formula  system  method  remark  effective correlation energy U (charge 0) [eV]
interstitial H near the SiO$_2$/4H-SiC interfaces on both polar faces (model 3)  0.1 Å into the amorphous SiO2 from interface 2, the C face, (000-1), of 4H-SiC against SiO2, bonded to 1 C at charge +1, bonded to 1 Si at charge -1  HSE06  one site in one model; its depth differs with its charge; this method missed its lab check  -1.52